Computed values

formula; symmetry; system; method; remark; result
Nb; Im-3m; free-standing 1.83 nm thick (100) film, 11 atomic layers, 300 K, current along [011]; PBEsol + non-self-consistent spin-orbit coupling on rescaled r²SCAN geometries; not checked against measurements; "ballistic Landauer conductance per unit width at μ − EF = -0.2 eV 34.0 G₀/nm; ballistic Landauer conductance per unit width at μ − EF = -0.1 eV 31.6 G₀/nm; ballistic Landauer conductance per unit width at μ − EF = +0.1 eV 22.5 G₀/nm; ballistic Landauer conductance per unit width at μ − EF = +0.2 eV 20.7 G₀/nm"
Ir; Fm-3m; free-standing 1.11 nm thick (111) film, 5 atomic layers, with 7.8 N atoms/nm² adsorbed in an ordered layer on the top face, 300 K, current along [1-21]; PBEsol on rescaled r²SCAN geometries; not checked against measurements; "ballistic Landauer conductance per unit width at μ − EF = -0.2 eV 20.0 G₀/nm; ballistic Landauer conductance per unit width at μ − EF = -0.1 eV 21.1 G₀/nm; ballistic Landauer conductance per unit width at μ − EF = +0.1 eV 19.6 G₀/nm; ballistic Landauer conductance per unit width at μ − EF = +0.2 eV 20.2 G₀/nm"
Mo; Im-3m; free-standing 0.22 nm thick (110) film, 1 atomic layer, 300 K, current along [1-1-1]; PBEsol + non-self-consistent spin-orbit coupling on rescaled r²SCAN geometries; "not checked against measurements; the relaxation wasn't fully converged; functionals differ widely on its moments"; "ballistic conductance per unit width 10.3 G₀/nm; area-normalized ballistic conductance 3.59 ×10¹⁵ S/m²; bulk-normalized ballistic conductance per area 2.81; bulk-normalized conductivity (CRTA, same τ as bulk) 2.22"
Rh; Fm-3m; free-standing 1.33 nm thick (100) film, 7 atomic layers, 300 K, current along [001]; PBEsol + non-self-consistent spin-orbit coupling on rescaled r²SCAN geometries; not checked against measurements; "ballistic Landauer conductance per unit width at μ − EF = -0.2 eV 31.8 G₀/nm; ballistic Landauer conductance per unit width at μ − EF = -0.1 eV 31.7 G₀/nm; ballistic Landauer conductance per unit width at μ − EF = +0.1 eV 30.9 G₀/nm; ballistic Landauer conductance per unit width at μ − EF = +0.2 eV 31.1 G₀/nm"
MoP; P-6m2; free-standing 1.12 nm thick (10-10) film, 8 atomic layers, unlike faces with the top one P-terminated, 300 K, current along [1-210]; PBEsol + non-self-consistent spin-orbit coupling on rescaled r²SCAN geometries; not checked against measurements; "ballistic conductance per unit width 8.03 G₀/nm; area-normalized ballistic conductance 0.559 ×10¹⁵ S/m²; bulk-normalized ballistic conductance per area 0.890; bulk-normalized conductivity (CRTA, same τ as bulk) 0.509"
NiSi2; Fm-3m; free-standing 0.72 nm thick (100) film, 5 atomic layers, both faces Si-terminated, 300 K, current along [001]; r²SCAN; not checked against measurements; "ballistic Landauer conductance per unit width at μ − EF = -0.2 eV 9.91 G₀/nm; ballistic Landauer conductance per unit width at μ − EF = -0.1 eV 9.79 G₀/nm; ballistic Landauer conductance per unit width at μ − EF = +0.1 eV 9.56 G₀/nm; ballistic Landauer conductance per unit width at μ − EF = +0.2 eV 9.55 G₀/nm"
RuAl; Pm-3m; free-standing 1.12 nm thick (111) film, 13 atomic layers, both faces Al-terminated, with 6.5 N atoms/nm² adsorbed in an ordered layer on the top face, 300 K, current along [10-1]; RPBE on rescaled r²SCAN geometries; not checked against measurements; "ballistic conductance per unit width 8.90 G₀/nm; area-normalized ballistic conductance 0.608 ×10¹⁵ S/m²; bulk-normalized ballistic conductance per area 0.458; bulk-normalized conductivity (CRTA, same τ as bulk) 0.194; ballistic conductance normalised by that of the bare film for the same transport direction 0.838"
Ru; P63/mmc; free-standing 0.7 nm thick (10-10) film, 6 atomic layers, both faces Ru-terminated and cut 0.78 Å above the next layer, 300 K, current along [0001]; r²SCAN; "not checked against measurements; magnetic here, unlike the bulk, perhaps spuriously; functionals differ widely on its moments"; "ballistic conductance per unit width 10.3 G₀/nm; area-normalized ballistic conductance 1.13 ×10¹⁵ S/m²; bulk-normalized ballistic conductance per area 0.674; bulk-normalized conductivity (CRTA, same τ as bulk) 0.371; majority-spin ballistic conductance fraction G_maj/(G_maj + G_min) 52 %"